Formula, Space group, Functional, Lowest photon energy with direct absorption coefficient α_dir ≥ 1 μm⁻¹ [eV], Theoretical offset of the absorption onset above the band gap [eV], Lowest photon energy with direct absorption coefficient α_dir ≥ 10 μm⁻¹ [eV], "Linear absorption coefficient (direct transitions, 589 nm) [per μm]", Ideal solar conversion efficiency of a 0.5 micron thick PV cell without phonon-assisted absorption [%]
Li2EuYF8, I-4, r2SCAN shifted to the HSE06 gap, 5.43, 0.00, 11.68, 0.00, 0.0